## Ge6SnSe8 (R-3), under +1.2% shear between [1-100] and [0001]
r2SCAN+rVV10 results
remark: doubtful
direction-averaged hole mass m_h (harmonic mean): 0.920 m0